DFT results

When Co at the Hf position in HZO (Pc) (polar orthorhombic phase, Hf and Zr in alternate (001) planes, charge -2, spin 3/2, about C1 symmetry, nucleus: Co with 6 O at 2.08 to 2.28 Å, part of the defect and with the most spin) is calculated with r2SCAN on HSE06 geometries (remark: not checked against measurements), the ⁵⁹Co nuclear quadrupole coupling constant is -60.9 MHz.

We ran HSE06 + Boltzmann transport with a constant mean free path on YMg2Cu9 (P63/mmc) (r2SCAN structure) (remark: not checked against measurements) and found that its transverse Lorentz-force magnetoresistance Δρ/ρ (mean over three axes, B × MFP = 100 T nm) is 10 %, its transverse Lorentz-force magnetoresistance Δρ/ρ (mean over three axes, B × MFP = 1000 T nm) is 170 %, its longitudinal Lorentz-force magnetoresistance Δρ/ρ<sub>0</sub> (three-axis mean, B × mean free path = 100 T nm) is 5.1 % and its longitudinal Lorentz-force magnetoresistance Δρ/ρ<sub>0</sub> (three-axis mean, B × mean free path = 1000 T nm) is 53 %.